| Formula | System | Functional | Remark | Ionization energy [eV] |
|---|---|---|---|---|
| ordered W₀.₅Mo₀.₅Te₂ | free-standing 2D crystal | PBE0@PBE | - | 5.28 |
| Al₂PBr | free-standing 2D crystal | DFT (PBEsol) | - | 4.81 |
| molybdenum(IV) sulfide | free-standing 2D crystal | hybrid DFT (HSE06) | - | 6.41 |
| SnSb2Te4 | sheet | PBE+SOC | - | 4.74 |
| ordered Hf₀.₇₅Ti₀.₂₅S₂ | free-standing 2D crystal | DFT (PBEsol) | - | 6.14 |
| ordered In₀.₅Ga₀.₅Te | free-standing 2D crystal | DFT (PBE) | doubtful | 5.33 |
| ordered In₀.₅Ga₀.₅S₀.₅Se₀.₅ | free-standing 2D crystal, in-plane εxx = εyy = +1% | DFT (PBEsol) | doubtful | 6.03 |
| ordered HfSe₁.₅S₀.₅ | free-standing 2D crystal | DFT (PBE) | - | 5.57 |
| SnPtS₄ | free-standing 2D crystal | DFT (PBEsol) | - | 6.04 |
| SnSSe | free-standing 2D crystal | SCAN | doubtful | 6.71 |
| ordered Sn₀.₅Ge₀.₅HfO₃ | free-standing 2D crystal, in-plane εxx = εyy = +1.5% | PBE0@PBE | doubtful | 6.93 |
| Bi3SbTe6 | sheet, -3% biaxial strain in its plane | hybrid DFT (HSE06) | - | 5.14 |
| thallium gallium telluride | free-standing 2D crystal, uniaxial ΔL/L0 = +0.75% along the in-plane direction orthogonal to a shortest lattice vector | DFT (PBEsol) | doubtful | 4.74 |
| SnBiSbTe₄ | free-standing 2D crystal, uniaxial ΔL/L0 = +1% along the in-plane direction orthogonal to a shortest lattice vector | DFT (PBEsol) | - | 5.11 |
| hafnium trisulfide | free-standing 2D crystal, in the unit cell of TiS₃ | DFT (LDA) | - | 5.50 |
| In6Se5S | sheet, -2% uniaxial strain along a shortest lattice vector | DFT (PBEsol) | doubtful | 6.12 |